At the r²SCAN+rVV10//rev-vdW-DF2 level, the reaction Ru(EtCp)(dmpd)* → Ru(dmpd)* + (EtCp)* on Ru(0001) precovered with 10.1 H per nm² (1.59 nm² cell, dmpd: 2,4-dimethylpentadienyl) (remark: the same calculation in rev-vdW-DF2 missed its lab check on clean surfaces' barriers; the layer rearranges into a higher form than its reference, and a lower one may exist; the search may have missed a lower arrangement of the layer; DFT didn't follow the whole path; the saddle is mainly another motion than the bond's breaking; the clean surface's value is doubtful) shows an energy of the transition state less that on the clean surface, both relative to the gas of 0.89 eV.

According to RPBE//rev-vdW-DF2, the reaction MoH2Cp2* → MoH2(cyclo[CCHCHCHCH])(Cp)* + H* on Mo(110) precovered with 1.1 (Cp) per nm² (1.75 nm² cell) (remark: the clean surface's value is doubtful) has an energy of the transition state less that on the clean surface, both relative to the gas of 0.46 eV.